Calculated properties

| compound | system | method | remark | result |
|---|---|---|---|---|
| single P-for-Ta substitution 0.6 Å deep in the N-terminated ε-TaN(10-11) slab | P does not stay on-site when relaxed | r2SCAN+rVV10 on rescaled rev-vdW-DF2 geometries | the same calculation in rev-vdW-DF2 missed its lab check on pure metals | formation energy of substitutional P at the Ta site relative to PH<sub>3</sub>(g) − 3/2 H<sub>2</sub>(g) and Ta(s) 1.12 eV |
| substitutional Si at a site 2.3 Å below the Pd(111) surface | - | rev-vdW-DF2 | this method missed its lab check on pure metals | substitution energy of Si for Pd relative to bulk Si and bulk Pd -2.01 eV; ΔE<sub>seg</sub> (this site minus the equivalent site at 4.5 Å depth) -0.07 eV |
| IrAl(110) slab with one Ti atom substituted at the Ir site 2.3 Å below its Al/Ir-terminated surface | - | BEEF-vdW on rescaled rev-vdW-DF2 geometries | the same calculation in rev-vdW-DF2 missed its lab check on pure metals | substitution energy of Ti for Ir relative to bulk Ti and bulk Ir 0.61 eV; ΔE<sub>seg</sub> (this site minus the equivalent site at 4.4 Å depth) -1.01 eV |
| B in place of one Si atom 5.0 Å below the Ni/Si-terminated NiSi(010) surface | axes b < a < c | BEEF-vdW on rescaled rev-vdW-DF2 geometries | the same calculation in rev-vdW-DF2 missed its lab check on pure metals | formation energy of substitutional B at the Si site relative to BH<sub>3</sub>(g) − 3/2 H<sub>2</sub>(g) and Si(s) 0.31 eV |
| Au substituting for Ti in amorphous TiN | site-averaged | r2SCAN | not checked against measurements; a learned potential made the glass | substitution energy relative to bulk Au and bulk Ti 4.19 eV |
| Ru substituting for Ti in amorphous TiB<sub>2</sub> | site-averaged | RPBE on r2SCAN geometries | not checked against measurements; a learned potential made the glass | substitution energy relative to bulk Ru and bulk Ti 1.09 eV |
| Ti substituting for one Mo atom at a depth of 1.1 Å in Si-terminated tetragonal MoSi<sub>2</sub>(112) | - | r2SCAN+rVV10 on rescaled rev-vdW-DF2 geometries | the same calculation in rev-vdW-DF2 missed its lab check on pure metals | substitution energy of Ti for Mo relative to bulk Ti and bulk Mo 0.02 eV; ΔE<sub>seg</sub> (this site minus the equivalent site at 5.0 Å depth) -0.53 eV |
| Sb in place of one Si atom 4.2 Å below the Si-terminated TaSi2(10-12) surface | - | BEEF-vdW on rescaled rev-vdW-DF2 geometries | the same calculation in rev-vdW-DF2 missed its lab check on pure metals | formation energy of substitutional Sb at the Si site relative to SbH<sub>3</sub>(g) − 3/2 H<sub>2</sub>(g) and Si(s) 0.46 eV |
| Si-terminated ZrSi<sub>2</sub>(021) slab with one Al atom substituted for Si in its uppermost atomic plane | axes c < a < b | r2SCAN+rVV10 on rescaled rev-vdW-DF2 geometries | the same calculation in rev-vdW-DF2 missed its lab check on pure metals | substitution energy of Al for Si relative to bulk Al and bulk Si 0.58 eV; ΔE<sub>seg</sub> (this site minus the equivalent site at 5.6 Å depth) 0.03 eV |
| substitutional Sn at the Ru site 4.3 Å below the Al-terminated RuAl(100) surface | - | BEEF-vdW on rescaled rev-vdW-DF2 geometries | the same calculation in rev-vdW-DF2 missed its lab check on pure metals | substitution energy referenced to solid α-Sn and solid Ru 1.34 eV |
| substitutional Ni at a site 4.3 Å below the Rh(111) surface | - | r2SCAN+rVV10 on rescaled rev-vdW-DF2 geometries | the same calculation in rev-vdW-DF2 missed its lab check on pure metals; the slab may have a lower magnetic state | E<sub>sub</sub> (Ni replacing Rh, vs. solid Rh and FM solid Ni) 0.36 eV |
| W substituting for Ta in amorphous Ir<sub>45</sub>Ta<sub>55</sub> | site-averaged | PBEsol on r2SCAN geometries | not checked against measurements; a learned potential made the glass; only 2 sites gave a value | substitution energy relative to bulk W and bulk Ta 0.28 eV |
| substitutional O at a site 3.8 Å below the Ir(100) surface | O does not stay on-site when relaxed | rev-vdW-DF2 | this method missed its lab check on pure metals; the real surface reconstructs, unlike this one | E<sub>sub</sub> (O from H<sub>2</sub>O(g) − H<sub>2</sub>(g), Ir to Ir(s)) 4.35 eV |
| substitutional P at a site 2.5 Å below the Cu(110) surface | - | r2SCAN+rVV10 on rescaled rev-vdW-DF2 geometries | the same calculation in rev-vdW-DF2 missed its lab check on pure metals | formation energy of substitutional P at the Cu site relative to PH<sub>3</sub>(g) − 3/2 H<sub>2</sub>(g) and Cu(s) 0.01 eV; ΔE<sub>seg</sub> (this site minus the equivalent site at 3.7 Å depth) 0.02 eV |
| Sn in place of one Si atom 4.2 Å below the Ru/Si-terminated CsCl-type RuSi(110) surface | - | RPBE on rescaled rev-vdW-DF2 geometries | the same calculation in rev-vdW-DF2 missed its lab check on pure metals | substitution energy referenced to solid α-Sn and solid Si 2.33 eV |
| RhAl(110) slab with one Mg atom substituted at the Rh site 2.3 Å below its Al/Rh-terminated surface | - | BEEF-vdW on rescaled rev-vdW-DF2 geometries | the same calculation in rev-vdW-DF2 missed its lab check on pure metals | substitution energy of Mg for Rh relative to bulk Mg and bulk Rh 2.04 eV; ΔE<sub>seg</sub> (this site minus the equivalent site at 4.3 Å depth) -0.69 eV |
| H in place of one Al atom 4.7 Å below the Al-terminated θ-CuAl2(001) surface | H sits at the side of the vacancy, whose formation is included | r2SCAN+rVV10 on rescaled rev-vdW-DF2 geometries | the same calculation in rev-vdW-DF2 missed its lab check on pure metals | substitution energy (H taken from gaseous ½ H2, Al returned to solid Al) 1.43 eV |
| W in place of one Ti atom 1.3 Å below the Al-terminated Al3Ti(110) surface | - | rev-vdW-DF2 | this method missed its lab check on pure metals | substitution energy of W for Ti relative to bulk W and bulk Ti 0.63 eV; ΔE<sub>seg</sub> (this site minus the equivalent site at 4.0 Å depth) -0.06 eV |
| Al-terminated NiAl(100) slab with one Ge atom substituted for Al in its uppermost atomic plane | - | rev-vdW-DF2 | this method missed its lab check on pure metals; the clean slab may be magnetic | substitution energy of Ge for Al relative to bulk Ge and bulk Al 0.11 eV |
| C_Ti defect at a depth of 2.8 Å in Si/Ti-terminated C54-TiSi<sub>2</sub>(131) | C relaxes to an off-site position, axes chosen so that a < b < c | BEEF-vdW on rescaled rev-vdW-DF2 geometries | the same calculation in rev-vdW-DF2 missed its lab check on pure metals; metastable, as a structure with a displaced host atom lies over 1 eV lower | ΔE<sub>sub</sub> for C replacing Ti, with μ(C) = E(CH<sub>4</sub>, gas) − 2 E(H<sub>2</sub>, gas) and μ(Ti) = E(solid Ti) per atom 6.17 eV; ΔE<sub>seg</sub> (this site minus the equivalent site at 4.6 Å depth) -0.21 eV |
| one arsenic atom replacing a host atom in the outermost atomic plane of the stepped (321) face of molybdenum | - | BEEF-vdW on rescaled rev-vdW-DF2 geometries | the same calculation in rev-vdW-DF2 missed its lab check on pure metals | formation energy of substitutional As at the Mo site relative to AsH<sub>3</sub>(g) − 3/2 H<sub>2</sub>(g) and Mo(s) -3.13 eV; ΔE<sub>seg</sub> (this site minus the equivalent site at 4.0 Å depth) -2.94 eV |
| Mo_Ti in γ-TiAl(110) (Al termination, site depth 1.3 Å) | hkl relative to the axes of the 4-atom unit cell | RPBE on rescaled rev-vdW-DF2 geometries | the same calculation in rev-vdW-DF2 missed its lab check on pure metals | substitution energy of Mo for Ti relative to bulk Mo and bulk Ti 0.31 eV; ΔE<sub>seg</sub> (this site minus the equivalent site at 4.2 Å depth) 0.02 eV |
| one Al atom replacing one Si atom 6.1 Å under the Si-terminated (111) face of CoSi<sub>2</sub> | - | rev-vdW-DF2 | this method missed its lab check on pure metals; the thin clean slab is slightly more stable with its upper planes slid | substitution energy of Al for Si relative to bulk Al and bulk Si 0.09 eV |
| Al substituting for Cu in amorphous Cu<sub>50</sub>Zr<sub>50</sub> | site-averaged | PBEsol on r2SCAN geometries | not checked against measurements; a learned potential made the glass | substitution energy relative to bulk Al and bulk Cu -0.36 eV |
| P in place of one Si atom 3.1 Å below the Si-terminated PtSi(011) surface | axes b < a < c | BEEF-vdW on rescaled rev-vdW-DF2 geometries | the same calculation in rev-vdW-DF2 missed its lab check on pure metals | formation energy of substitutional P at the Si site relative to PH<sub>3</sub>(g) − 3/2 H<sub>2</sub>(g) and Si(s) 0.89 eV; ΔE<sub>seg</sub> (this site minus the equivalent site at 5.1 Å depth) 0.12 eV |
| Al/Sc-terminated (111) face of Al<sub>3</sub>Sc with one germanium atom substituted at a top-layer aluminum site | - | BEEF-vdW on rescaled rev-vdW-DF2 geometries | the same calculation in rev-vdW-DF2 missed its lab check on pure metals | substitution energy of Ge for Al relative to bulk Ge and bulk Al -0.49 eV; ΔE<sub>seg</sub> (this site minus the equivalent site at 4.9 Å depth) -0.60 eV |
| Mo filling a single Ni vacancy 0.7 Å beneath the δ-Ni<sub>2</sub>Si(100) surface with Ni termination | unit cell with b < a < c | r2SCAN+rVV10 on rescaled rev-vdW-DF2 geometries | the same calculation in rev-vdW-DF2 missed its lab check on pure metals; the clean slab may be magnetic | E<sub>sub</sub> (Mo from Mo(s), Ni to FM Ni(s)) 1.92 eV |
| Mo on Zr's site in amorphous Ru50Zr50 | mean over sites | RPBE on r2SCAN geometries | not checked against measurements; a learned potential made the glass; only 1 site gave a value | substitution energy relative to bulk Mo and bulk Zr 1.53 eV |
| Ga in place of one Si atom in the top plane of the Si-terminated IrSi(011) surface | axes b < a < c | rev-vdW-DF2 | this method missed its lab check on pure metals | formation energy of substitutional Ga at the Si site relative to GaH<sub>3</sub>(g) − 3/2 H<sub>2</sub>(g) and Si(s) -1.25 eV; ΔE<sub>seg</sub> (this site minus the equivalent site at 4.5 Å depth) -0.64 eV |
| Ag in place of one Si atom in the top plane of the Si-terminated MnP-type RhSi(011) surface | unit cell with b < a < c | BEEF-vdW on rescaled rev-vdW-DF2 geometries | the same calculation in rev-vdW-DF2 missed its lab check on pure metals | substitution energy of Ag for Si relative to bulk Ag and bulk Si 1.47 eV; ΔE<sub>seg</sub> (this site minus the equivalent site at 4.2 Å depth) -1.95 eV |
| Ti<sub>5</sub>Si<sub>3</sub>(0001) slab with one Ru atom substituted at the Ti site 3.8 Å below its Si/Ti-terminated surface | - | rev-vdW-DF2 | this method missed its lab check on pure metals | substitution energy of Ru for Ti relative to bulk Ru and bulk Ti -0.11 eV |
| substitutional In at the Nb site 1.2 Å below the Si-terminated NbSi<sub>2</sub>(10-12) surface | In does not stay on-site when relaxed | BEEF-vdW on rescaled rev-vdW-DF2 geometries | the same calculation in rev-vdW-DF2 missed its lab check on pure metals | formation energy of substitutional In at the Nb site relative to InH<sub>3</sub>(g) − 3/2 H<sub>2</sub>(g) and Nb(s) -0.49 eV; ΔE<sub>seg</sub> (this site minus the equivalent site at 4.1 Å depth) -2.86 eV |